Formula & Space group & System & Functional & Remark & Result \\
\hline
a-WO$_3$ & - & reaction W-O + H2O → W-OH + H-O of one molecule with one W-O bond, single site chosen for a low-energy product: bond length 1.84 Å, W under attack with 4 O neighbors, departing O with 2 W neighbors and a bond angle of 122° & r²SCAN+rVV10 & not checked against measurements; a learned potential made the glass; other bonds change too; its cells are open ones, with large voids; the search is unsure in glasses with a metal & encounter complex energy relative to the infinitely separated molecule and glass -0.59 eV \\
HfO$_2$($\bar{1}$11) (monoclinic, hydroxylated, terminal OH 2.3/nm², bridging OH 2.3/nm²) & - & band of the bend of OH bonded to two Hf (the 3rd highest in wavenumber of 4 such; one mode per cell) at the reacting site after the step O-H* + SiCl4 → O-SiCl3* + HCl, A$_{cell}$ = 1.3 nm² & rev-vdW-DF2 & such values missed their lab check in r2SCAN+rVV10; the product may have lower forms; less sure, as it couples to atoms that were held & ω$_{harm}$ 837 cm-1 \\
amorphous phase of In-Ga-Zn-O with 1:1:4 cation stoichiometry & - & Zn atom (neighbours O at 1.92, 2.00 and 2.02 Å; H at 1.67 Å; nearest metal Zn at 2.86 Å; 1.67 Å from the defect) at interstitial H (charge -1; as H on metal; nearest metals Zn at 1.7 Å, In at 2.0 Å, Zn at 2.8 Å, In at 3.3 Å and Zn at 3.4 Å) & HSE06 ΔSCF on r²SCAN geometries & not checked against measurements; a learned potential made the glass; usually not the lowest form at this charge; without the cell's charged background, about 0.2 eV higher per unit of positive charge & XPS chemical shift ΔE$_b$ of the Zn 2p level relative to its mean in the defect-free film 0.20 eV \\
α-cristobalite SiO$_2$(101) with a single-silanol density of 4.9 nm⁻² & - & band of the Hf-N stretch of N bonded to two C and Hf (mixed with the torsion of CH3 bonded to C; the 3rd highest in wavenumber of 3 such; 2 modes per cell) at the reacting site after the step O-H* + Hf(NEtMe)4 → O-Hf(NEtMe)3* + HNEtMe, A$_{cell}$ = 1.6 nm² & r²SCAN+rVV10 & the product may have lower forms; less sure, as it couples to atoms that were held & relative contribution of the named vibration to the band 35 % \\
non-crystalline Al$_2$O$_3$ with F, in reconstructed form & - & one impact of a neutral 50 eV Ar atom, perpendicular impact, aimed 0.41 Å laterally from an Al atom lying 1.6 Å beneath the top and 1.94 Å from an O atom 0.8 Å beneath the top, 0 K slab & r²SCAN molecular dynamics & not checked against measurements; one trajectory, not a mean; a learned potential made the glass & number of slab bonds that remain broken 0.00 \\
Pca2₁ HfO$_2$ with 6.25% Ba on cation sites, compensated by vacancies on 3.12% of O sites & - & (111) film, in-plane biaxial strain -2%, a single quasi-random Hf$_{30}$Ba$_2$O$_{62}$ configuration & DFT (r2SCAN) & not checked against measurements & cell length a 5.257 Å; b-axis length 4.994 Å; lattice parameter c 5.090 Å \\
2H-WS2 & P63/mmc & Cl on S's site next to interstitial H, 2H polytype, at the measured lattice, charge 0, Cs symmetry, local vibrational mode: the highest of 6, mainly a stretch of W-H & DFT-PBEsol & - & harmonic vibrational wavenumber 2218 cm-1 \\
hafnium interstitial in hydrogenated silicon nitride glass (SiN:H), 20 at.% hydrogen & - & ground-state site in each structural model, averaged over models & PBEsol on r²SCAN geometries & not checked against measurements; the glass is a bond-switching model & (+4/+2) defect level above the top of the valence band 0.25 eV; (+2/0) defect level above the top of the valence band 1.22 eV \\